Calculated properties

Within r2SCAN, Pd₂Cu₂Zn₇ in Imm2, No. 44 is found to have a mean Bader charge (Pd) of -0.70 e, a mean Bader charge (Cu) of -0.17 e and a mean Bader charge (Zn) of 0.25 e.

Within r²SCAN+U, Rb₂CuCoF₆ in Cmmm, No. 65 is found to have a mean Bader charge (Rb) of 0.90 e, a mean Bader charge (Cu) of 1.40 e, a mean Bader charge (Co) of 1.54 e and a mean Bader charge (F) of -0.79 e.